First-principles data

B2Ru (Pmmn, #59), Si_Ru, 6.25% Si by PBEsol -> D(E) averaged from about 0.4 eV below to about 0.4 eV above EF 0.261 states/eV per atom
LiY (Cmmm, #65) by r²SCAN-L -> D(E) averaged from about 0.4 eV below to about 0.4 eV above EF 1.197 states/eV per atom
Ca2Pt3CuGa4 (P-4m2), Au substituting for Cu, 1 in 4 by r²SCAN -> D(E) averaged from about 0.4 eV below to about 0.4 eV above EF 0.445 states/eV per atom
Ca3N3Ni4Si4 (I4/mmm, #139), Al_Si (site 1 of 2), 25% Al by rVV10 -> D(E) averaged from about 0.4 eV below to about 0.4 eV above EF 0.282 states/eV per atom
Al2CoRu7Ti6 (C2, #5) by HISS -> D(E) averaged from about 0.4 eV below to about 0.4 eV above EF 0.199 states/eV per atom
LaRhSn3 (I4mm, #107), B_i^×, 25-atom cell by r²SCAN+SOC -> D(E) averaged from about 0.4 eV below to about 0.4 eV above EF 0.378 states/eV per atom
Al2Ga2Pd2Sc3 (Pm, #6) by LDA -> D(E) averaged from about 0.4 eV below to about 0.4 eV above EF 0.596 states/eV per atom
Al2MoTi3 (P-3m1, #164), Ti_Mo^×, 54-atom cell by HSE06 -> D(E) averaged from about 0.4 eV below to about 0.4 eV above EF 0.395 states/eV per atom
Ni7RuSi12 (C222, #21) by PBEsol -> D(E) averaged from about 0.4 eV below to about 0.4 eV above EF 0.420 states/eV per atom
GeSi5Sn6 (Pm, #6), Ga_Si (site 3 of 5), 1 in 10 by LDA -> D(E) averaged from about 0.4 eV below to about 0.4 eV above EF 0.169 states/eV per atom
CoO2Pt delafossite by WC -> D(E) averaged from about 0.4 eV below to about 0.4 eV above EF 0.283 states/eV per atom
CoFe3Mn4Ni4Pd4 (P2/m, #10) by PBEsol (remark: doubtful) -> D(E) averaged from about 0.4 eV below to about 0.4 eV above EF 1.111 states/eV per atom, spin polarization around the Fermi energy -17.38 %, highest Γ-point phonon frequency of the simulation cell 308.3 cm-1, largest single-site spin moment (m_max) 2.678 Bohr magnetons
CuF3Tl (I4/mcm, #140) by HSE06 -> D(E) averaged from about 0.4 eV below to about 0.4 eV above EF 0.170 states/eV per atom
Hf2RhZr (P4/mmm, #123), Hf_Rh^×, 32-atom cell by HSEsol -> D(E) averaged from about 0.4 eV below to about 0.4 eV above EF 0.808 states/eV per atom
Sn5Te6 (C2/m, #12) by HSE06 -> D(E) averaged from about 0.4 eV below to about 0.4 eV above EF 0.450 states/eV per atom
AgLa5Pb3 (P63/mcm, #193), Sr_La (14-fold site), 1 in 20 by PBEsol -> D(E) averaged from about 0.4 eV below to about 0.4 eV above EF 0.979 states/eV per atom
ZrNi2Si2 (I4/mmm), In substituting for Si, 1 in 10 by PBEsol -> D(E) averaged from about 0.4 eV below to about 0.4 eV above EF 0.631 states/eV per atom
WVO4 (P-421m), Nb substituting for W, 12.5% Nb by LDA -> D(E) averaged from about 0.4 eV below to about 0.4 eV above EF 0.584 states/eV per atom, spin polarization around the Fermi energy 26.62 %, largest single-site spin moment (m_max) 1.826 Bohr magnetons
TbTiSi (P4/nmm), neutral Si-on-Ti antisite, 24-atom cell by PBEsol -> D(E) averaged from about 0.4 eV below to about 0.4 eV above EF 2.870 states/eV per atom, spin polarization around the Fermi energy -66.82 %, total magnetization of the cell 49.41 Bohr magnetons, largest single-site spin moment (m_max) 6.051 Bohr magnetons
CoPSc (Pnma, #62), V_Sc^×, 24-atom cell by PBEsol -> D(E) averaged from about 0.4 eV below to about 0.4 eV above EF 0.707 states/eV per atom
Ca2NSrZn (P4/mmm, #123), V_Zn^×, 30-atom cell by BEEF-vdW -> D(E) averaged from about 0.4 eV below to about 0.4 eV above EF 0.697 states/eV per atom
NdTl3 (Pm-3m, #221) by PBEsol -> D(E) averaged from about 0.4 eV below to about 0.4 eV above EF 1.900 states/eV per atom, largest single-site spin moment (m_max) 3.420 Bohr magnetons
Au3Pt (Pmm2, #25), V_Au^× (site 1 of 3), 32-atom cell by HSE06 -> D(E) averaged from about 0.4 eV below to about 0.4 eV above EF 0.317 states/eV per atom
Ag2LaMg (P63/mmc, #194), Au_Ag, 1 in 16 by r²SCAN -> D(E) averaged from about 0.4 eV below to about 0.4 eV above EF 0.691 states/eV per atom